Relaxed structures from a DFT study of these cases:
- N on Si's site with added H near the interface of pseudomorphic Si0.5Ge0.5 on Si(001)
- N on Si's site near the interface of pseudomorphic Si0.5Ge0.5 on Si(001)

They can include metastable forms and reference structures, such as a clean host or a free molecule. Learned potentials proposed many of the starting structures, and made any amorphous part.

A periodic cell (Ge60HSi180, net moment 1 μB), relaxed in r2SCAN:
241
Lattice="12.174 0 0 0 12.174 0 0 0 33.1968" pbc="T T T"
Ge 7.899 0.592 0.703
Si 11.581 1.815 0.691
Si 3.038 3.021 0.746
Si 6.67 4.266 0.689
Ge 10.341 5.468 0.683
Ge 1.827 6.67 0.728
Si 5.459 7.963 0.7
Ge 9.108 9.161 0.712
Ge 0.62 10.309 0.712
Si 4.261 11.571 0.737
Ge 0.019 0.018 2.124
Si 3.648 1.206 2.124
Ge 7.244 2.451 2.12
Ge 10.992 3.626 2.114
Si 2.409 4.817 2.123
Ge 6.071 6.11 2.066
Ge 9.779 7.316 2.139
Si 1.223 8.496 2.134
Si 4.887 9.762 2.107
Si 8.475 10.96 2.137
Si 1.858 0.613 3.523
Si 5.44 1.791 3.527
Ge 9.121 3.04 3.53
Si 0.622 4.257 3.53
Ge 4.225 5.476 3.509
Ge 7.895 6.73 3.536
Si 11.63 7.879 3.526
Ge 3.052 9.148 3.517
Si 6.677 10.362 3.519
Ge 10.313 11.555 3.517
Ge 1.22 2.427 4.949
Ge 4.858 3.62 4.949
Si 0.019 6.066 4.895
Si 3.643 7.306 4.908
Si 7.282 8.563 4.904
Ge 10.988 9.7 4.913
Si 2.462 11.003 4.912
Si 6.077 12.172 4.908
Ge 9.721 1.212 4.997
Ge 8.492 4.872 4.97
Si 7.847 0.617 6.332
Ge 1.84 6.661 6.316
Ge 5.47 7.904 6.294
Ge 9.118 9.091 6.327
Ge 0.641 10.418 6.338
Si 4.263 11.597 6.283
Si 11.572 1.816 6.378
Si 3.034 3.056 6.368
Si 6.682 4.221 6.357
Ge 10.39 5.478 6.351
Ge 3.656 1.217 7.746
Si 7.261 2.416 7.719
Si 10.989 3.627 7.728
Si 2.461 4.851 7.749
Ge 1.202 8.524 7.739
Ge 4.851 9.778 7.703
Ge 8.548 10.989 7.726
Si 0.006 0.039 7.785
Ge 6.081 6.053 7.755
Si 9.718 7.28 7.759
Si 5.483 1.865 9.146
Ge 9.127 3.017 9.079
Si 7.92 6.695 9.123
Ge 6.699 10.369 9.149
Si 10.38 11.55 9.14
Si 1.819 0.621 9.16
Ge 0.628 4.24 9.157
Si 4.245 5.445 9.15
Ge 11.526 7.904 9.179
Ge 3.034 9.154 9.178
Ge 9.738 1.185 10.549
Si 4.836 3.642 10.534
Ge 8.516 4.872 10.515
Si 2.405 11 10.534
Ge 6.109 0.063 10.573
Si 1.266 2.418 10.57
Si 0.036 6.079 10.559
Ge 3.662 7.266 10.578
Ge 7.315 8.499 10.562
Si 10.917 9.755 10.55
Ge 10.373 5.493 11.94
Ge 0.588 10.367 11.931
Ge 4.218 11.605 11.948
Si 7.937 0.621 12.004
Ge 11.605 1.808 11.965
Si 3.055 3.05 11.955
Ge 6.669 4.223 11.95
Si 1.824 6.639 11.961
Si 5.493 7.886 11.963
Si 9.127 9.185 11.953
Si 3.652 1.26 13.349
Ge 1.222 8.487 13.332
Ge 4.89 9.729 13.334
Si 7.336 2.425 13.371
Ge 10.962 3.656 13.402
Si 2.438 4.85 13.357
Ge 6.063 6.08 13.404
Ge 9.696 7.343 13.356
Si 8.563 10.983 13.351
Si 12.162 12.155 13.38
Ge 1.831 0.617 14.736
Ge 5.486 1.833 14.769
Si 9.104 3.066 14.77
Si 0.641 4.275 14.752
Si 4.219 5.454 14.785
Si 7.913 6.668 14.78
Ge 11.546 7.949 14.792
Ge 3.067 9.079 14.784
Ge 6.737 10.381 14.762
Si 10.36 11.56 14.751
Si 6.09 0.006 16.187
Ge 9.729 1.222 16.151
Ge 1.224 2.467 16.183
Si 4.87 3.673 16.168
Si 8.522 4.869 16.156
Ge 0.017 6.072 16.181
Si 3.661 7.253 16.187
Ge 7.322 8.497 16.183
Si 10.949 9.787 16.178
Ge 2.447 10.952 16.192
Si 6.698 4.274 17.525
Si 10.331 5.461 17.548
Si 7.896 0.604 17.557
Si 11.558 1.836 17.567
Si 3.081 3.056 17.561
Si 1.852 6.698 17.573
Si 5.462 7.895 17.557
Si 9.161 9.144 17.562
Si 0.586 10.356 17.561
Si 4.293 11.571 17.566
Si 12.171 0.01 18.918
Si 3.668 1.223 18.918
Si 7.304 2.448 18.898
Si 10.951 3.657 18.925
Si 2.45 4.869 18.926
Si 6.096 6.083 18.916
Si 9.758 7.303 18.907
Si 1.22 8.528 18.913
Si 4.875 9.732 18.914
Si 8.525 10.959 18.92
Si 1.829 0.617 20.267
Si 5.49 1.839 20.275
Si 9.124 3.047 20.276
Si 0.614 4.267 20.279
Si 4.272 5.475 20.283
Si 7.928 6.698 20.267
Si 11.578 7.908 20.28
Si 3.045 9.139 20.274
Si 6.702 10.341 20.277
Si 10.351 11.57 20.284
Si 6.098 0.006 21.626
Si 9.735 1.223 21.638
Si 1.218 2.436 21.634
Si 4.877 3.654 21.646
Si 8.527 4.875 21.638
Si 0.013 6.092 21.65
Si 3.657 7.306 21.63
Si 7.323 8.518 21.634
Si 10.967 9.736 21.64
Si 2.435 10.966 21.63
Si 7.917 0.608 23
Si 11.563 1.833 22.994
Si 3.043 3.042 22.995
Si 6.703 4.265 23.003
Si 10.355 5.481 23.001
Si 1.844 6.706 23.012
Si 5.49 7.902 22.978
Si 9.143 9.132 23.002
Si 0.622 10.353 23.007
Si 4.262 11.583 22.975
Si 4.902 9.751 24.298
Si 12.17 0.009 24.356
Si 3.654 1.22 24.359
Si 7.307 2.433 24.36
Si 10.957 3.654 24.363
Si 2.435 4.865 24.358
Si 6.092 6.088 24.364
Si 9.752 7.307 24.363
Si 1.239 8.534 24.377
Si 8.534 10.96 24.361
Si 1.812 0.634 25.711
Si 5.482 1.82 25.72
Si 9.131 3.04 25.724
Si 0.606 4.271 25.723
Si 4.263 5.452 25.716
Si 7.921 6.694 25.725
Si 11.579 7.923 25.73
Si 6.698 10.343 25.701
Si 10.352 11.57 25.723
Si 3.166 9.173 25.809
H 4.423 9.61 26.755
Si 9.732 1.215 27.088
Si 1.21 2.449 27.087
Si 4.872 3.637 27.087
Si 8.516 4.862 27.086
Si 12.162 6.089 27.09
Si 3.639 7.24 27.101
Si 7.284 8.514 27.075
Si 10.939 9.741 27.088
Si 2.387 11.007 27.101
Si 6.071 12.159 27.072
Si 7.896 0.6 28.438
Si 11.561 1.828 28.446
Si 3.041 3.045 28.448
Si 10.337 5.474 28.448
Si 5.463 7.884 28.441
Si 9.107 9.127 28.442
Si 4.237 11.576 28.443
Si 6.693 4.251 28.451
Si 1.806 6.686 28.459
Si 0.582 10.354 28.452
Si 0 0.009 29.815
Si 3.649 1.224 29.815
Si 7.294 2.421 29.81
Si 10.954 3.65 29.811
Si 2.435 4.867 29.815
Si 6.083 6.074 29.814
Si 9.722 7.302 29.804
Si 1.213 8.531 29.805
Si 4.852 9.729 29.78
Si 8.509 10.957 29.806
Si 1.831 0.606 31.181
Si 5.463 1.831 31.181
Si 9.125 3.032 31.165
Si 0.614 4.249 31.17
Si 4.258 5.476 31.182
Si 7.899 6.69 31.173
Si 11.554 7.916 31.152
Si 3.045 9.132 31.165
Si 6.67 10.343 31.15
Si 10.343 11.571 31.16
Si 9.758 1.218 32.53
Si 1.229 2.43 32.547
Si 8.484 4.849 32.517
Si 0.001 6.089 32.496
Si 3.663 7.316 32.531
Si 7.271 8.522 32.518
Si 10.949 9.744 32.507
Si 2.466 10.956 32.538
Si 6.049 12.159 32.52
Si 4.843 3.647 32.553

A periodic cell (Ge60HSi180, net moment 1 μB), relaxed in r2SCAN:
241
Lattice="12.174 0 0 0 12.174 0 0 0 33.1968" pbc="T T T"
Ge 7.911 0.594 0.701
Si 11.59 1.818 0.688
Si 3.045 3.019 0.745
Si 6.677 4.264 0.685
Ge 10.35 5.471 0.682
Ge 1.839 6.67 0.727
Si 5.468 7.962 0.699
Ge 9.12 9.161 0.712
Ge 0.632 10.309 0.709
Si 4.27 11.57 0.736
Ge 0.027 0.019 2.119
Si 3.653 1.204 2.122
Ge 7.252 2.45 2.118
Ge 10.997 3.627 2.112
Si 2.417 4.816 2.122
Ge 6.076 6.108 2.064
Ge 9.787 7.317 2.139
Si 1.23 8.496 2.133
Si 4.894 9.76 2.105
Si 8.482 10.96 2.134
Si 1.863 0.611 3.522
Si 5.446 1.79 3.524
Ge 9.127 3.041 3.529
Si 0.627 4.257 3.528
Ge 4.231 5.474 3.508
Ge 7.9 6.728 3.534
Si 11.637 7.879 3.526
Ge 3.058 9.147 3.516
Si 6.683 10.361 3.517
Ge 10.32 11.555 3.514
Ge 1.224 2.426 4.947
Ge 4.862 3.617 4.948
Si 0.023 6.064 4.894
Si 3.647 7.304 4.907
Si 7.286 8.561 4.902
Ge 10.992 9.7 4.911
Si 2.466 11.001 4.91
Si 6.081 12.17 4.905
Ge 9.725 1.21 4.995
Ge 8.496 4.871 4.969
Si 7.85 0.615 6.33
Ge 10.393 5.476 6.35
Ge 1.844 6.659 6.315
Ge 5.473 7.902 6.293
Ge 9.121 9.089 6.325
Ge 0.644 10.416 6.337
Si 4.266 11.595 6.281
Si 11.575 1.814 6.376
Si 3.036 3.054 6.366
Si 6.685 4.218 6.356
Ge 3.656 1.214 7.744
Si 7.262 2.413 7.718
Si 10.989 3.624 7.726
Si 2.462 4.848 7.747
Ge 1.202 8.521 7.737
Ge 4.851 9.775 7.701
Ge 8.548 10.986 7.723
Si 0.007 0.037 7.784
Ge 6.081 6.05 7.753
Si 9.719 7.278 7.757
Si 5.483 1.862 9.144
Ge 9.127 3.014 9.077
Si 4.244 5.441 9.149
Si 7.92 6.691 9.121
Ge 6.699 10.366 9.147
Si 10.379 11.547 9.138
Si 1.819 0.618 9.158
Ge 0.627 4.237 9.155
Ge 11.526 7.901 9.178
Ge 3.034 9.15 9.176
Ge 9.736 1.18 10.546
Si 4.833 3.638 10.532
Ge 8.513 4.868 10.513
Si 10.914 9.751 10.549
Si 2.402 10.996 10.532
Ge 6.106 0.059 10.571
Si 1.264 2.415 10.568
Si 0.033 6.075 10.557
Ge 3.659 7.261 10.576
Ge 7.311 8.495 10.56
Ge 6.666 4.219 11.948
Ge 10.37 5.489 11.939
Ge 0.584 10.363 11.93
Ge 4.214 11.601 11.946
Si 7.933 0.617 12.001
Ge 11.601 1.804 11.963
Si 3.051 3.046 11.953
Si 1.82 6.635 11.96
Si 5.489 7.881 11.961
Si 9.123 9.181 11.951
Si 3.645 1.255 13.347
Ge 1.215 8.482 13.331
Ge 4.883 9.724 13.332
Si 8.556 10.977 13.348
Si 7.33 2.421 13.368
Ge 10.956 3.651 13.4
Si 2.433 4.845 13.356
Ge 6.056 6.075 13.402
Ge 9.69 7.338 13.355
Si 12.156 12.15 13.378
Ge 1.824 0.612 14.734
Si 10.353 11.554 14.747
Ge 5.479 1.828 14.766
Si 9.098 3.06 14.767
Si 0.634 4.269 14.751
Si 4.212 5.449 14.784
Si 7.906 6.662 14.779
Ge 11.539 7.943 14.792
Ge 3.059 9.074 14.783
Ge 6.73 10.376 14.759
Ge 9.72 1.215 16.147
Si 6.079 0 16.184
Ge 1.215 2.46 16.181
Si 4.862 3.667 16.166
Si 8.513 4.862 16.154
Ge 0.007 6.064 16.182
Si 3.65 7.247 16.187
Ge 7.312 8.491 16.18
Si 10.94 9.782 16.176
Ge 2.438 10.947 16.19
Si 6.689 4.266 17.525
Si 10.319 5.452 17.548
Si 7.885 0.598 17.553
Si 11.547 1.827 17.563
Si 3.073 3.05 17.558
Si 1.841 6.692 17.573
Si 5.452 7.889 17.555
Si 9.15 9.138 17.559
Si 0.576 10.35 17.56
Si 4.283 11.565 17.564
Si 12.158 0.004 18.918
Si 3.657 1.217 18.917
Si 7.293 2.439 18.898
Si 10.937 3.643 18.923
Si 2.439 4.86 18.923
Si 6.085 6.076 18.913
Si 9.745 7.296 18.903
Si 1.205 8.522 18.915
Si 4.863 9.726 18.913
Si 8.511 10.953 18.915
Si 1.818 0.611 20.267
Si 5.479 1.831 20.274
Si 9.112 3.033 20.28
Si 0.602 4.253 20.271
Si 4.262 5.468 20.28
Si 7.916 6.692 20.264
Si 11.559 7.901 20.279
Si 3.032 9.133 20.273
Si 6.69 10.335 20.274
Si 10.332 11.564 20.28
Si 9.723 1.208 21.648
Si 1.21 2.43 21.636
Si 4.868 3.648 21.645
Si 8.518 4.869 21.632
Si 0 6.077 21.636
Si 3.643 7.299 21.628
Si 7.305 8.511 21.631
Si 10.941 9.735 21.637
Si 2.418 10.958 21.63
Si 6.084 12.172 21.625
Si 7.896 0.594 23.011
Si 11.556 1.821 22.998
Si 3.037 3.041 22.997
Si 6.696 4.262 22.998
Si 10.347 5.469 22.993
Si 1.822 6.691 22.996
Si 5.477 7.897 22.977
Si 9.117 9.121 23.008
Si 0.595 10.343 22.996
Si 4.249 11.577 22.973
Si 4.838 9.729 24.297
Si 3.646 1.216 24.357
Si 7.305 2.436 24.357
Si 10.956 3.648 24.361
Si 2.433 4.868 24.358
Si 6.084 6.084 24.362
Si 9.741 7.292 24.357
Si 1.202 8.515 24.355
Si 8.5 10.942 24.375
Si 12.159 12.167 24.359
Si 1.817 0.608 25.717
Si 5.475 1.846 25.712
Si 9.133 3.032 25.723
Si 0.608 4.262 25.72
Si 4.257 5.479 25.721
Si 7.925 6.67 25.715
Si 11.559 7.907 25.721
Si 3.038 9.131 25.695
Si 10.332 11.554 25.729
Si 6.578 10.304 25.807
H 5.314 9.854 26.738
Si 6.093 0.057 27.1
Si 9.749 1.214 27.089
Si 1.223 2.439 27.08
Si 4.87 3.659 27.085
Si 8.528 4.852 27.089
Si 0.005 6.088 27.085
Si 3.661 7.314 27.069
Si 7.348 8.471 27.106
Si 10.968 9.736 27.086
Si 2.451 10.96 27.067
Si 11.578 1.826 28.444
Si 3.047 3.046 28.444
Si 10.354 5.473 28.446
Si 1.838 6.704 28.439
Si 5.494 7.893 28.44
Si 0.628 10.354 28.433
Si 4.269 11.582 28.44
Si 7.926 0.618 28.454
Si 6.699 4.252 28.45
Si 9.154 9.126 28.458
Si 0.019 0 29.802
Si 3.646 1.221 29.81
Si 7.303 2.43 29.82
Si 10.965 3.647 29.809
Si 2.444 4.876 29.802
Si 6.081 6.072 29.813
Si 9.741 7.293 29.814
Si 1.227 8.531 29.799
Si 4.881 9.736 29.78
Si 8.523 10.957 29.808
Si 1.836 0.606 31.182
Si 5.466 1.826 31.176
Si 9.137 3.038 31.169
Si 0.625 4.254 31.163
Si 4.262 5.472 31.182
Si 7.903 6.69 31.168
Si 11.572 7.915 31.155
Si 3.061 9.133 31.155
Si 6.688 10.345 31.158
Si 10.361 11.57 31.153
Si 9.771 1.218 32.526
Si 1.237 2.434 32.542
Si 8.492 4.854 32.518
Si 0.014 6.088 32.497
Si 3.674 7.318 32.526
Si 7.283 8.52 32.52
Si 10.961 9.744 32.505
Si 2.478 10.954 32.533
Si 6.06 12.161 32.522
Si 4.849 3.643 32.551

A periodic cell (Ge60HSi180, charge +1), relaxed in r2SCAN:
241
Lattice="12.174 0 0 0 12.174 0 0 0 33.1968" pbc="T T T"
Ge 7.91 0.591 0.711
Si 11.587 1.807 0.703
Si 6.678 4.259 0.697
Ge 10.351 5.466 0.696
Ge 1.833 6.665 0.739
Si 5.468 7.959 0.712
Ge 9.118 9.158 0.723
Ge 0.626 10.306 0.724
Si 4.269 11.567 0.747
Si 3.044 3.015 0.755
Ge 0.023 0.013 2.136
Si 3.653 1.202 2.133
Ge 7.253 2.447 2.129
Ge 10.999 3.621 2.122
Si 2.415 4.812 2.131
Ge 6.076 6.104 2.074
Ge 9.785 7.314 2.149
Si 1.228 8.493 2.144
Si 4.893 9.758 2.115
Si 8.481 10.958 2.144
Si 1.863 0.61 3.531
Si 5.446 1.789 3.534
Ge 9.128 3.039 3.538
Si 0.628 4.254 3.538
Ge 4.23 5.473 3.516
Ge 7.899 6.727 3.543
Si 11.634 7.878 3.534
Ge 3.056 9.146 3.524
Si 6.682 10.36 3.525
Ge 10.316 11.552 3.526
Si 0.023 6.063 4.901
Si 3.647 7.303 4.913
Si 7.285 8.561 4.909
Ge 10.991 9.698 4.921
Si 2.466 11 4.918
Si 6.08 12.169 4.913
Ge 9.724 1.209 5.003
Ge 1.224 2.425 4.956
Ge 4.862 3.617 4.954
Ge 8.497 4.871 4.976
Si 7.849 0.616 6.336
Ge 1.843 6.66 6.32
Ge 5.473 7.904 6.298
Ge 9.119 9.09 6.332
Ge 0.644 10.417 6.343
Si 4.265 11.596 6.287
Si 11.575 1.815 6.382
Si 3.037 3.055 6.372
Si 6.685 4.22 6.361
Ge 10.393 5.477 6.356
Ge 3.657 1.215 7.749
Si 7.262 2.415 7.722
Si 10.99 3.626 7.73
Ge 1.203 8.523 7.741
Ge 4.852 9.777 7.705
Ge 8.549 10.988 7.728
Si 0.007 0.038 7.788
Si 2.462 4.85 7.751
Ge 6.082 6.052 7.756
Si 9.719 7.279 7.761
Si 5.483 1.866 9.147
Ge 9.128 3.018 9.08
Si 7.92 6.695 9.124
Si 10.38 11.551 9.141
Si 1.819 0.622 9.161
Ge 0.627 4.241 9.157
Si 4.245 5.445 9.15
Ge 11.526 7.905 9.18
Ge 3.034 9.154 9.179
Ge 6.699 10.37 9.15
Ge 9.737 1.185 10.547
Si 4.834 3.643 10.533
Ge 8.514 4.873 10.514
Si 10.916 9.756 10.55
Si 2.403 11.001 10.534
Ge 6.107 0.064 10.572
Si 1.264 2.419 10.568
Si 0.034 6.079 10.558
Ge 3.661 7.266 10.576
Ge 7.313 8.5 10.56
Ge 6.667 4.225 11.947
Ge 10.371 5.495 11.937
Si 9.124 9.187 11.95
Ge 0.585 10.369 11.929
Ge 4.215 11.607 11.945
Si 7.934 0.623 12.001
Ge 11.602 1.81 11.962
Si 3.051 3.053 11.952
Si 1.821 6.642 11.959
Si 5.491 7.888 11.96
Si 3.646 1.263 13.344
Ge 1.218 8.489 13.328
Ge 4.886 9.731 13.329
Si 8.558 10.984 13.346
Si 7.332 2.428 13.366
Ge 10.958 3.658 13.398
Si 2.434 4.853 13.354
Ge 6.059 6.082 13.399
Ge 9.693 7.345 13.351
Si 12.157 12.157 13.376
Ge 1.826 0.622 14.73
Si 0.635 4.279 14.746
Si 10.354 11.563 14.744
Ge 5.48 1.838 14.761
Si 9.1 3.069 14.764
Si 4.214 5.459 14.779
Si 7.908 6.671 14.774
Ge 11.541 7.952 14.787
Ge 3.062 9.083 14.778
Ge 6.732 10.385 14.755
Ge 9.723 1.224 16.143
Si 8.516 4.872 16.148
Si 6.081 0.011 16.176
Ge 1.217 2.472 16.175
Si 4.864 3.678 16.16
Ge 0.009 6.075 16.176
Si 3.654 7.257 16.18
Ge 7.315 8.501 16.174
Si 10.942 9.79 16.172
Ge 2.441 10.956 16.184
Si 7.885 0.61 17.544
Si 6.691 4.28 17.516
Si 10.321 5.464 17.542
Si 5.455 7.9 17.548
Si 11.551 1.841 17.556
Si 3.075 3.064 17.552
Si 1.845 6.703 17.565
Si 9.152 9.147 17.552
Si 0.58 10.362 17.552
Si 4.286 11.577 17.557
Si 12.163 0.016 18.908
Si 3.662 1.232 18.906
Si 7.298 2.455 18.887
Si 10.941 3.658 18.916
Si 2.443 4.875 18.919
Si 6.089 6.089 18.905
Si 9.745 7.306 18.899
Si 1.209 8.533 18.904
Si 4.868 9.738 18.904
Si 8.509 10.964 18.903
Si 1.824 0.627 20.256
Si 5.483 1.851 20.26
Si 9.115 3.05 20.269
Si 0.605 4.267 20.264
Si 4.268 5.483 20.273
Si 7.915 6.704 20.262
Si 11.566 7.911 20.267
Si 3.036 9.146 20.26
Si 6.692 10.345 20.268
Si 10.331 11.584 20.26
Si 6.098 0.021 21.606
Si 9.727 1.227 21.631
Si 1.212 2.443 21.628
Si 4.873 3.664 21.637
Si 8.519 4.88 21.629
Si -0.001 6.088 21.632
Si 3.65 7.317 21.617
Si 7.306 8.523 21.632
Si 10.931 9.748 21.605
Si 2.428 10.974 21.614
Si 7.909 0.612 22.994
Si 11.556 1.839 22.986
Si 3.04 3.058 22.986
Si 6.699 4.268 22.995
Si 10.347 5.482 22.992
Si 1.835 6.7 22.982
Si 5.472 7.909 22.983
Si 9.128 9.133 22.995
Si 0.577 10.386 22.952
Si 4.26 11.612 22.952
Si 12.157 0.016 24.35
Si 1.149 8.535 24.292
Si 4.917 9.788 24.291
Si 3.651 1.236 24.35
Si 7.308 2.439 24.356
Si 10.95 3.658 24.355
Si 2.421 4.875 24.357
Si 6.1 6.095 24.36
Si 9.742 7.306 24.355
Si 8.52 10.959 24.355
Si 2.938 9.448 25.48
Si 1.806 0.66 25.701
Si 5.488 1.806 25.712
Si 9.132 3.04 25.722
Si 0.598 4.271 25.718
Si 4.289 5.396 25.697
Si 7.925 6.686 25.724
Si 11.556 7.926 25.731
Si 6.7 10.347 25.728
Si 10.34 11.573 25.72
H 3.345 8.218 26.396
Si 9.739 1.219 27.089
Si 1.208 2.461 27.089
Si 4.889 3.603 27.102
Si 8.527 4.859 27.088
Si 12.166 6.089 27.08
Si 7.313 8.51 27.075
Si 10.944 9.75 27.085
Si 2.407 11.04 27.102
Si 6.095 12.168 27.083
Si 3.753 6.99 27.314
Si 7.915 0.603 28.45
Si 11.567 1.824 28.45
Si 0.599 10.347 28.443
Si 4.272 11.563 28.443
Si 3.045 3.03 28.452
Si 6.71 4.241 28.457
Si 10.348 5.473 28.453
Si 1.778 6.654 28.512
Si 5.542 7.896 28.504
Si 9.125 9.13 28.453
Si 0.011 0.001 29.814
Si 3.652 1.205 29.816
Si 7.305 2.416 29.824
Si 10.961 3.645 29.816
Si 2.44 4.831 29.849
Si 6.107 6.046 29.846
Si 9.734 7.299 29.811
Si 1.224 8.537 29.82
Si 4.861 9.732 29.81
Si 8.519 10.957 29.814
Si 1.836 0.596 31.188
Si 5.469 1.82 31.183
Si 9.135 3.029 31.176
Si 0.609 4.233 31.193
Si 4.265 5.468 31.201
Si 7.921 6.685 31.194
Si 11.561 7.914 31.162
Si 3.051 9.127 31.184
Si 6.687 10.345 31.168
Si 10.356 11.566 31.164
Si 9.769 1.213 32.537
Si 8.498 4.841 32.533
Si 0.009 6.086 32.507
Si 3.671 7.31 32.546
Si 7.28 8.518 32.531
Si 10.957 9.742 32.516
Si 6.057 12.158 32.533
Si 1.236 2.417 32.56
Si 4.851 3.634 32.563
Si 2.472 10.953 32.551
